Simulation summary

Compound & Space group & Case & Method & Remark & γ$_{surf}$ [J/m2] & observed \\
\hline
AgCuO(100) surface & P4$_3$22 & 13.2 Å thin film & PET-MAD-S 1.6 (machine-learned potential) & - & 0.89 & - \\
KCdCl3 & Pnma & (010) surface, 8.1 Å film & PBE & - & 0.16 & - \\
dhcp Pd & P63/mmc & (0001) surface, 11.3 Å film & PET-MAD-S 1.6 (machine-learned potential) & - & 1.53 & Pd (fcc, Fm-3m): mean surface energy = 2.1 J/m² \\
HfZr(11$\bar{2}$0) surface & P$\bar{6}$m2 & 6.4 Å thin film & PBEsol & doubtful: it includes the strain energy of another functional's geometry & 1.93 & - \\
Hf$_3$TiCN$_3$(110) surface & P4mm & 9.0 Å thin film & r2SCAN+rVV10 & doubtful: it includes the strain energy of another functional's geometry & 1.93 & - \\
MoTiC$_2$(11$\bar{2}$0) surface & P$\bar{6}$m2 & 5.4 Å thin film & RPBE & doubtful: it includes the strain energy of another functional's geometry & 2.03 & - \\
NiCdZnSn(11$\bar{2}$0) surface & P3m1 & 8.4 Å thin film & PBEsol & - & 0.94 & - \\
NbVO$_5$(100) surface & Pmn2$_1$ & 7.4 Å thin film & PET-MAD-S 1.6+D3(BJ) (machine-learned potential) & - & 0.58 & - \\
In2PSb & R-3m & (11-20) surface, 6.0 Å film & PBE & - & 0.48 & - \\
In$_3$NPAs(100) surface & Imm2 & 4.0 Å thin film & PBEsol & - & 0.52 & - \\
CrPd$_3$Co$_2$O$_6$(010) surface & C2/m & 12.8 Å thin film & SevenNet-0 (machine-learned potential) & - & 0.66 & - \\
wurtzite GaP(11$\bar{2}$0) surface & - & 5.8 Å thin film & PBE & - & 0.70 & GaP (zinc-blende, F-43m): surface energy = 1.9 J/m² ((110) face) \\